(100) tetragonal UPS surface [P4/nmm, no. 129], 7.4 Å film by DFT (PBEsol) -> E_vac − EF 3.99 eV
FeCuO3 [R-3], (0001) surface, 13.6 Å film by r2SCAN meta-GGA (remark: not the ground state) -> E_vac − EF 5.22 eV
(100) orthorhombic Au2K2Cs surface [Cmc2_1, no. 36], 5.1 Å film by r²SCAN+SOC -> E_vac − EF 1.73 eV
(101) tetragonal Al2Ru3W surface [P4/mmm, no. 123], 11.4 Å film by r2SCAN meta-GGA -> E_vac − EF 4.19 eV
(10-10) trigonal Ag2RhMg3 surface [P-3m1, no. 164], 7.8 Å film by DFT (PBEsol) -> E_vac − EF 3.87 eV
(110) tetragonal Al2MnCr surface [P4mm, no. 99], 10.2 Å film by DFT (PBEsol) -> E_vac − EF 4.58 eV
(110) tetragonal NiScMg surface [P4/mmm, no. 123], 9.0 Å film by DFT (PBEsol) -> E_vac − EF 3.66 eV
(10-11) hexagonal SnTi3 surface, 10.3 Å film by r²SCAN-L -> E_vac − EF 3.48 eV
MgHfAs2 [R3m], (11-20) surface, 5.7 Å film by BEEF-vdW -> E_vac − EF 4.69 eV
Ni4Rh3, (001) thin film, about 12 Å thick ({100} on the underlying cubic axes), with Co for the outermost Rh by HISS (remark: doubtful) -> E_vac − EF 3.62 eV
(10-10) hexagonal Bi2Ca3Sb surface [P6_3/mcm, no. 193], 21.5 Å film by r2SCAN meta-GGA (remark: doubtful) -> E_vac − EF 3.87 eV
AlNiLaMg, (110) thin film, about 8 Å thick (on the ordered crystal's own axes) by WC -> E_vac − EF 3.61 eV